When Zr5Pb3As (P63/mcm) is calculated with r2SCAN, the Drude plasma frequency is 2.71 eV, the rms band velocity at the Fermi level is 3.78 ×10⁵ m/s, the bulk resistivity × electron mean free path is 26.3 ×10⁻¹⁶ Ω m², the lowest Drude plasma frequency is 2.36 eV, the maximum plasma energy ħω_p is 3.29 eV and the product of bulk resistivity and mean free path (ρ_0λ) along the optimal axis is 18.6 ×10⁻¹⁶ Ω m². When monoclinic La2RuCu3 (#8) is calculated with r2SCAN, the Drude plasma frequency is 2.47 eV, the rms band velocity at the Fermi level is 3.33 ×10⁵ m/s, the bulk resistivity × electron mean free path is 28.0 ×10⁻¹⁶ Ω m², the lowest Drude plasma frequency is 2.00 eV, the maximum plasma energy ħω_p is 2.98 eV and the product of bulk resistivity and mean free path (ρ_0λ) along the optimal axis is 19.6 ×10⁻¹⁶ Ω m². When tetragonal ordered Zr0.2Ti0.8Rh (#123) is calculated with r2SCAN, the Drude plasma frequency is 4.13 eV, the rms band velocity at the Fermi level is 3.26 ×10⁵ m/s, the bulk resistivity × electron mean free path is 10.1 ×10⁻¹⁶ Ω m², the lowest Drude plasma frequency is 2.09 eV, the maximum plasma energy ħω_p is 4.84 eV and the product of bulk resistivity and mean free path (ρ_0λ) along the optimal axis is 7.42 ×10⁻¹⁶ Ω m². When Pt8Cu2Au (C2/m) is calculated with r2SCAN, the Drude plasma frequency is 3.51 eV, the rms band velocity at the Fermi level is 2.64 ×10⁵ m/s, the bulk resistivity × electron mean free path is 12.7 ×10⁻¹⁶ Ω m², the lowest Drude plasma frequency is 3.14 eV, the maximum plasma energy ħω_p is 3.90 eV and the product of bulk resistivity and mean free path (ρ_0λ) along the optimal axis is 11.6 ×10⁻¹⁶ Ω m².